Computed values

According to r2SCAN, sodium cuprate(III) (R-3m, No. 166) has a crystal density of 4.91 g/cm3 and a cohesion energy of 3.78 eV atom⁻¹.
At the PBE level, Ca<sub>7</sub>As<sub>3</sub> (P6<sub>3</sub>mc, No. 186) shows a crystal density of 2.80 g/cm3, a decomposition energy (negative if stable) of 46 meV atom⁻¹ and a cohesion energy of 3.07 eV atom⁻¹.
According to PBE, calcium chromite (Fd-3m, No. 227) has a crystal density of 4.16 g/cm3 and a cohesion energy of 5.49 eV atom⁻¹. As measured, CaCr2O4 (phase not stated) has a density of 4.8 g/cm³ (pycnometry).
According to r2SCAN+rVV10, Cs2Ca2BrCl5 (I422) has a crystal density of 3.17 g/cm3, a decomposition energy (negative if stable) of 2 meV atom⁻¹ and a cohesion energy of 4.01 eV atom⁻¹.
According to r2SCAN+rVV10, RbLi2Sb (Fm-3m) has a crystal density of 3.67 g/cm3, a decomposition energy (negative if stable) of 136 meV atom⁻¹ and a cohesion energy of 2.27 eV atom⁻¹.
According to r2SCAN+rVV10, Rb2TeS2 (C2/c) has a crystal density of 3.79 g/cm3, a decomposition energy (negative if stable) of 22 meV atom⁻¹ and a cohesion energy of 3.04 eV atom⁻¹.
At the r2SCAN level, ordered K<sub>0.5</sub>Na<sub>0.5</sub>TiO<sub>2</sub> (R-3m, No. 166) shows a crystal density of 3.98 g/cm3, a decomposition energy (negative if stable) of 68 meV atom⁻¹, a cohesion energy of 5.47 eV atom⁻¹ and a density of states at the Fermi level of 0.25 per eV per atom.
At the r2SCAN level, divanadium hydride (Ibam, No. 72) shows a crystal density of 5.91 g/cm3, a decomposition energy (negative if stable) of 22 meV atom⁻¹, a cohesion energy of 4.06 eV atom⁻¹ and a density of states at the Fermi level of 0.72 per eV per atom.
According to r2SCAN, K<sub>6</sub>Na<sub>5</sub>Al<sub>3</sub>H<sub>18</sub> (Cmmm, No. 65) has a crystal density of 1.42 g/cm3, a decomposition energy (negative if stable) of 73 meV atom⁻¹ and a cohesion energy of 2.23 eV atom⁻¹.
According to r2SCAN+rVV10, LiTiP<sub>2</sub>Se<sub>6</sub> (R3, No. 146) has a crystal density of 4.24 g/cm3 and a cohesion energy of 3.67 eV atom⁻¹.
At the PBE level, Heusler Pd<sub>2</sub>MnGe shows a crystal density of 9.39 g/cm3, a decomposition energy (negative if stable) of 102 meV atom⁻¹, a cohesion energy of 4.06 eV atom⁻¹ and a density of states at the Fermi level of 0.50 per eV per atom.
At the r2SCAN+rVV10 level, ZnZr<sub>2</sub>N<sub>2</sub>Cl<sub>4</sub> (R-3m, No. 166) shows a crystal density of 4.14 g/cm3, a decomposition energy (negative if stable) of 7 meV atom⁻¹ and a cohesion energy of 5.09 eV atom⁻¹.